Calculated properties

formula	symmetry	system	functional	remark	surface energy per unit area [J/m²]	measured
AgCuAl	Imm2, orthorhombic	(010) surface, 4.8 Å thick layer	PET-OMat-S (machine-learned potential)	-	1.23	-
Hg3Li	P63/mmc	(0001) surface, 7.2 Å film	PBEsol	doubtful: it includes the strain energy of another functional's geometry	0.59	-
ZrTiSi4	Amm2	(010) surface, 5.4 Å film	PBEsol	-	2.24	-
Pb₃SSeTe	P3m1, trigonal	(112̄0) surface, 6.5 Å thick layer	PET-OMAD-S (machine-learned potential)	-	0.52	-
face-centered cubic barium	-	(111) surface, 10.7 Å thick layer	WC	doubtful: it includes the strain energy of another functional's geometry	0.33	-
PtNiGe₂	Pmc2₁, orthorhombic	(010) surface, 12.1 Å thick layer	r2SCAN	doubtful: it includes the strain energy of another functional's geometry	1.78	-
In₃Ga₂P₂As₃	R3m, rhombohedral	(112̄0) surface, 6.2 Å thick layer	PET-OMat-S (machine-learned potential)	-	0.52	-
TaNbN₂	Imm2, orthorhombic	(100) surface, 8.8 Å thick layer	PET-OMat-S (machine-learned potential)	-	2.69	-
RuCoCu₂	P3m1, trigonal	(112̄0) surface, 3.9 Å thick layer	PBEsol	-	2.49	-
LaIr2As2	P4/nmm	(100) surface, 6.5 Å film	PBE	-	1.01	-
NbMoAs4	C2/m	(100) surface, 8.4 Å film	PBE	-	0.34	-
CuInO2	R3m	(11-20) surface, 3.5 Å film	PBEsol	doubtful: it includes the strain energy of another functional's geometry	0.59	-
Nb₄Ta₂C₃	C2/m, monoclinic	(110) surface, 9.2 Å thick layer	AM05	doubtful: it includes the strain energy of another functional's geometry	3.56	-
Mg₃SSe₂	I4̄m2, tetragonal	(100) surface, 4.1 Å thick layer	PBEsol	-	0.46	-
wurtzite gallium phosphide	P6₃mc, hexagonal	(112̄0) surface, 5.7 Å thick layer	PBE+D3(BJ)	doubtful: it includes the strain energy of another functional's geometry	0.97	GaP (F-43m): surface energy = 0.94 J/m² ((110) face, fracture energy, fracture experiments)
TaTiRu2	Pmma	(100) surface, 6.6 Å film	MACE-MPA-0 (machine-learned potential)	-	2.03	-
PbGe3	P3m1	(11-20) surface, 6.3 Å film	r2SCAN	doubtful: it includes the strain energy of another functional's geometry	0.69	-
L10 CoNi	-	(110) surface, 3.4 Å thick layer	LDA	-	3.40	-
C54 titanium disilicide	Fddd, orthorhombic	(001) surface, 4.3 Å thick layer	PBEsol	-	2.07	-
Ga₄AlP₅	Imm2, orthorhombic	(100) surface, 7.8 Å thick layer	SCAN	doubtful: it includes the strain energy of another functional's geometry	0.94	-
TiHfCN	R3m, rhombohedral	(112̄0) surface, 6.3 Å thick layer	PET-OMAD-S (machine-learned potential)	-	3.26	-
In4AlP3As2	R3m	(11-20) surface, 8.2 Å film	PW91	doubtful: it includes the strain energy of another functional's geometry	0.50	-
MnP-type palladium monosilicide	-	(001) surface, 9.1 Å thick layer	PET-OMAD-S (machine-learned potential)	-	1.67	-
rock-salt scandium nitride	-	(001) surface, 6.8 Å thick layer	PBE	-	1.19	-